Computed values

- Zr₃In₂Ga (space group P4/mmm, #123): PET-OMat-S (machine-learned potential) G_Hill 44.44 GPa, isotropic Young's modulus in the Voigt–Reuss–Hill (VRH) scheme 115.2 GPa, elastic stiffness coefficient c11 149.3 GPa, elastic stiffness coefficient c12 56.06 GPa, elastic stiffness coefficient c13 72.60 GPa, elastic stiffness coefficient c33 144.2 GPa
- GaB₄P₅ (space group R3m, #160): PET-OMat-S (machine-learned potential) G_Hill 103.0 GPa, isotropic Young's modulus in the Voigt–Reuss–Hill (VRH) scheme 243.1 GPa, elastic stiffness coefficient c11 256.0 GPa, elastic stiffness coefficient c12 39.16 GPa, elastic stiffness coefficient c13 60.37 GPa, elastic stiffness coefficient c33 315.5 GPa
- CaCdMg4Cu4 (space group P-1): PET-OMat-S (machine-learned potential) G_Hill 21.13 GPa, isotropic Young's modulus in the Voigt–Reuss–Hill (VRH) scheme 55.66 GPa, Poisson's ratio (Hill) 0.317, polycrystalline P-wave velocity 4.277 km/s, S-wave velocity of the polycrystalline material 2.213 km/s, ΘD (elastic) 274.5 K
- La₄Zn₃ (space group R-3, #148): PET-OMAD-S (machine-learned potential) G_Hill 8.24 GPa, isotropic Young's modulus in the Voigt–Reuss–Hill (VRH) scheme 23.38 GPa, elastic stiffness coefficient c11 70.93 GPa, elastic stiffness coefficient c12 42.57 GPa, elastic stiffness coefficient c13 29.90 GPa, elastic stiffness coefficient c33 89.85 GPa
- Ir₃Co₄ (space group R3m, #160): PET-OMat-S (machine-learned potential) G_Hill 134.3 GPa, isotropic Young's modulus in the Voigt–Reuss–Hill (VRH) scheme 337.1 GPa, elastic stiffness coefficient c11 461.1 GPa, elastic stiffness coefficient c12 134.3 GPa, elastic stiffness coefficient c13 114.6 GPa, elastic stiffness coefficient c33 420.4 GPa
- RuGaCl₆ (space group R-3, #148): HSE06 hybrid DFT G_Hill 28.60 GPa, isotropic Young's modulus in the Voigt–Reuss–Hill (VRH) scheme 70.10 GPa, elastic stiffness coefficient c11 69.53 GPa, elastic stiffness coefficient c12 15.94 GPa, elastic stiffness coefficient c13 32.13 GPa, elastic stiffness coefficient c33 96.09 GPa
- C₂H₁₂F₆N₆Ti (space group C2/m, #12): rVV10 G_Hill 6.42 GPa, isotropic Young's modulus in the Voigt–Reuss–Hill (VRH) scheme 17.53 GPa, Poisson's ratio (Hill) 0.365
- Na₃CrI₆ (space group P-31c, #163): PET-OMat-S (machine-learned potential) G_Hill 4.77 GPa, isotropic Young's modulus in the Voigt–Reuss–Hill (VRH) scheme 12.66 GPa, elastic stiffness coefficient c11 19.16 GPa, elastic stiffness coefficient c12 10.36 GPa, elastic stiffness coefficient c13 8.41 GPa, elastic stiffness coefficient c33 18.38 GPa
- SrCa₂PbTe₄ (space group P2/m, #10): r2SCAN meta-GGA G_Hill 23.86 GPa, isotropic Young's modulus in the Voigt–Reuss–Hill (VRH) scheme 59.47 GPa, Poisson's ratio (Hill) 0.246, polycrystalline P-wave velocity 3.653 km/s, S-wave velocity of the polycrystalline material 2.119 km/s
- Hf₃Ti₂In₃ (space group Immm, #71): PET-MAD-S 1.6 (machine-learned potential) G_Hill 48.53 GPa, isotropic Young's modulus in the Voigt–Reuss–Hill (VRH) scheme 124.3 GPa, Poisson's ratio (Hill) 0.281, polycrystalline P-wave velocity 4.004 km/s, S-wave velocity of the polycrystalline material 2.211 km/s, ΘD (elastic) 268.5 K
- Zn₂Hf₂GeO₈ (space group C2/m, #12): MACE-MPA-0+D3(BJ) (machine-learned potential) G_Hill 23.46 GPa, isotropic Young's modulus in the Voigt–Reuss–Hill (VRH) scheme 63.44 GPa, Poisson's ratio (Hill) 0.352, polycrystalline P-wave velocity 3.786 km/s, S-wave velocity of the polycrystalline material 1.809 km/s, ΘD (elastic) 262.6 K
- Fe₂Co₂In (space group R-3m, #166): PET-OMat-S (machine-learned potential) G_Hill 60.22 GPa, isotropic Young's modulus in the Voigt–Reuss–Hill (VRH) scheme 159.2 GPa, elastic stiffness coefficient c11 264.9 GPa, elastic stiffness coefficient c12 97.86 GPa, elastic stiffness coefficient c13 94.69 GPa, elastic stiffness coefficient c33 241.6 GPa